Calculated properties

Crystal	Symmetry	Case	Method	Remark	Result	experimental value
MgCd2ZnS2O2	Amm2	P substituting for S (next to 2 Zn), 1 in 8	DFT-r2SCAN	-	net spin magnetization integrated over the cell 1 μB; largest atomic spin magnetic moment 0.253 μB	-
Al3GaTe4	-	sheet	DFT-PBEsol	-	mixing energy relative to isostructural AlTe and GaTe sheets -5.947 meV/atom	-
HfPbS3	No. 62	-	WC	doubtful: it includes the strain energy of another functional's geometry	formation energy from the elements -1.18 eV/atom	-
Rh3W	No. 194	-	DFT-PBEsol	-	lattice constant a 5.450 Å; length of lattice vector c 4.337 Å; density ρ 14.66 g/cm^3; average nearest-neighbor distance 2.679 Å; min. internuclear distance 2.679 Å	a = 5.453, c = 4.35 Å (ε', D019 Ni3Sn-type)
(100) Ti2LaKO6 surface	No. 121	thickness t = 10.9 Å	DFT-PBEsol	-	average nearest-neighbor distance 1.988 Å; slab thickness d between the centres of the outermost atoms 10.24 Å; min. internuclear distance 1.767 Å	-
CaF2	-	(010) film, about 7 Å thick	DFT-PBEsol	-	lattice constant a 5.908 Å; b lattice parameter 6.959 Å; average nearest-neighbor distance 2.234 Å; distance between the outermost atomic planes 6.037 Å	-
WMoSe2Te2	-	sheet	DFT-PBE	-	conduction-band effective mass 0.51 mₑ	-
AlInY4N6	No. 156	-	PBE0@PBE	-	theoretical maximum bandgap in the neighbourhood of the Fermi energy 2.483 eV; theoretical HOMO-LUMO energy gap ΔEHL 2.483 eV	-
TiZr2HfSe8	No. 10	isolated sheet, thickness of 2 layers	DFT (LDA)	-	CBM depth below vacuum 5.60 eV	-
CdZnSSe	R3m	(11-20) surface, 10.0 Å film	DFT-PBE	doubtful: it includes the strain energy of another functional's geometry	E_surf 0.25 J/m2	-
(100) MnP-type nickel monosilicide surface	No. 62	thickness t = 10.2 Å	r2SCAN+rVV10	-	work function 4.97 eV	NiSi (Pnma): work function 4.7 eV
δ-Al3Ni2	P-3m1	(0001) surface, 9.8 Å film	DFT-r2SCAN	-	electronic density of states near the Fermi level (within about 0.2 eV) 0.228 states/eV per atom	-